Simulation summary

We ran r2SCAN+U, scaled to measurement on rock-salt MgO and found that its Mn²⁺ luminescence energy from r2SCAN+U is 1.67 eV.

When Tl2Te [#164] is calculated with r2SCAN+rVV10, the shear modulus of elasticity is 12 GPa and the elastic modulus is 31 GPa.